Q: What does HSE06 on r2SCAN+rVV10 geometries give for a free-standing Hf0.5Zr0.5O2 slab (parent phase: monoclinic P21/c, orientation: (-101), cation layers: 8) (interleaved Hf and Zr planes, top and bottom surfaces each with 1 NH3 adsorbed per 35 Å² cell) (remark: not checked against measurements; sensitive to the arrangement of H; the k-mesh can miss a band edge)?
A: The average bulk-based EA of the two surfaces is 0.93 eV.